Computed values

Compound & Space group & Case & Method & Remark & Result \\
\hline
V_N–O complex near the Si$_3$N$_4$/polar GaN interface & - & amorphous Si$_3$N$_4$ on GaN(000$\bar{1}$) (N face), interface no. 2, 1.4 Å from the interface into the Si$_3$N$_4$ & HSE06 & one site in one model; not checked against measurements & detachment energy of oxygen as a free atom, with the charge state staying at +1 7.52 eV; detachment energy of oxygen as a free atom, with the charge state staying at 0 7.14 eV; detachment energy of oxygen as a free atom, with the charge state staying at -1 7.95 eV; binding energy with respect to free atomic oxygen (positive if favorable) for a Fermi level at the GaN valence band edge 7.52 eV; energy released on binding a free O atom with the Fermi level in the middle of the GaN band gap 7.52 eV; O binding energy relative to the gas-phase atom (positive when bound, electron chemical potential at the GaN CBM) 7.95 eV \\
clean Co(0001) & - & O atom (in C5MoO5; bonded to C; one of 3 alike) of the adsorbed product of the step Mo(CO)6 → Mo(CO)5* + CO*, surface coverage 1.19 nm⁻² & r²SCAN on r²SCAN+rVV10 geometries & the product may have lower forms & ground-state QTAIM charge of O -1.13 e; Bader atomic charge q(O) in the core-hole final state, hole charge counted -0.72 e; increase in the adsorbate's Bader electron population with the core hole (an overestimate of the charge transfer) 0.90; range (max − min) of O 1s shifts over like atoms in the initial-state approximation 0.37 eV \\
hydroxylated bixbyite Y$_2$O$_3$(111) with 3.1 bridging OH/nm² & - & reaction O-H* + WF6 → O-WF5* + HF (first ligand exchange), 1.94 nm² simulation cell & r²SCAN+rVV10 & this method missed its lab check on barriers; a higher saddle may lie on the way; other bonds change too & saddle-point energy relative to the separated reactants -1.74 eV; reverse activation energy from the adsorbed products 1.57 eV \\
cubic ZnTe & F$\bar{4}$3m, no. 216 & Al at the Zn position (Al$_\text{Zn}$), charge state +1, free-carrier scattering neglected & r²SCAN + T-matrix and Boltzmann transport & this method missed its lab check on dopants that give free carriers; the defect's scattering is probably a little low & defect concentration giving Δκ$_L$/κ$_L$,0 = −10% at 300 K 1e+20 cm⁻³ \\
gaseous 1-methylcyclopentadiene (MeCpH) & - & C atom (bonded to 3 H and C), isolated gas-phase molecule & CCSD(T) with a fixed core hole on r²SCAN+rVV10 geometries & - & XPS chemical shift of C 1s vs. C bonded to 4 H in CH$_4$(g) -0.10 eV \\
vapor-phase oxidative addition (OA) step Pt(CH$_3$)$_2$(CO)$_2$ + NH$_3$ → PtH(CH$_3$)$_2$(NH$_2$)(CO)$_2$ & - & - & ωB97X-D3(BJ) & the path may end in a higher isomer of the product & N–H distance in the product (broken bond) 3.71 angstrom; Mayer bond order of the broken N-H bond in the product 0.11; MBO(Pt–N) for the new bond in the product 0.66 \\
amorphous Ga-Zn oxide (Ga:Zn = 1:1) & - & Zn atom (bonded to 4 O; 3.20 Å from the defect) at interstitial H (charge -1; as H on metal; nearest metals Zn at 1.6 Å, Zn at 1.8 Å, Ga at 2.9 Å, Zn at 3.2 Å and Zn at 3.3 Å) & r2SCAN & such values missed their lab check; a learned potential made the glass; usually not the lowest form at this charge & ⁶⁷Zn quadrupolar coupling constant C_Q 17.9 MHz; asymmetry parameter η of the electric field gradient tensor 0.53 \\
amorphous multicomponent oxide with In, Ga and Zn cations in a mole ratio of 3:2:1 & - & In atom (bonded to 5 O and 1 H; to 6 O without the defect; 1.91 Å from the defect) at an O vacancy with one H 6.8 Å away (charge +1; as H on metal; the missing O was bonded to 2 In, 1 Ga and 1 Zn; the metals nearest to the vacant site are Zn at 1.9 Å, In at 1.9 Å, Ga at 2.3 Å, In at 2.5 Å and In at 3.4 Å) & HSE06 on r²SCAN geometries & such values missed their lab check, which had only other elements; a learned potential made the glass; includes a lasting rearrangement of the glass & ¹¹⁵In NQCC (C_Q) -125 MHz \\
W substituting for Al at the coincidence interface of NiAl(110) with bcc Ta(110) & - & one solute atom per 0.70 nm², matched at 2:3 surface cells, rotated by 0°, Ta strained by 0.1% and 0.1% & r2SCAN & not checked against measurements; an idealized interface, with no sites tried inside the Ta & lowest segregation energy, referenced to a substitutional site in bulk NiAl (negative values favour segregation) -0.50 eV \\
amorphous Al2O3 between Mo(110) electrodes with 6.2 more O per nm² & - & Y on Al's site (2.4 Å into the amorphous Al2O3 from the electrode's outer plane; nearest its centre are Y at 0.0 Å, O at 2.1 Å and O at 2.1 Å) in a stack & PBEsol on r²SCAN geometries & atoms' shifts narrowly missed their lab check; one small model of the interface; the stack has a lower, rebuilt form & defect-induced initial-state ΔE$_B$(Al 2p) for one atom at a distance of 3.3 Å from the defect center 0.02 eV; defect-induced initial-state ΔE$_B$(Al 2p) for one atom at a distance of 3.4 Å from the defect center 0.05 eV; defect-induced initial-state ΔE$_B$(Mo 3d) for one atom at a distance of 3.5 Å from the defect center -0.10 eV; defect-induced initial-state ΔE$_B$(O 1s) for one atom at a distance of 3.7 Å from the defect center -0.40 eV \\
gaseous Fe(CO)4(PF3) & - & name: tetracarbonyl(trifluorophosphine)iron & binary-encounter-Bethe (BEB) theory on Hartree-Fock orbitals with an ωB97M-V threshold & not checked against measurements; its ionization threshold is unsure & peak total electron-impact ionisation cross-section 17.3 Å²; peak position of the electron-impact ionization cross section 111 eV \\
(101) surface of α-cristobalite SiO$_2$ with a single-silanol density of 4.9 nm⁻² & - & C atom (in C6H13O3V; bonded to O and 2 C) of the adsorbed product of the step O-VO(OiPr)2* + H → O-VO(OiPr)(OCMe2)* + H2 (earlier: VO(OiPr)3 binds at O-H and loses OiPr as iPrOH), surface coverage 0.61 nm⁻² & r²SCAN ΔSCF on r²SCAN+rVV10 geometries & not checked against measurements; the product may have lower forms & initial-state part of the C 1s shift (relative to C bonded to H, O and 2 C in gaseous VO(OiPr)3) 2.44 eV \\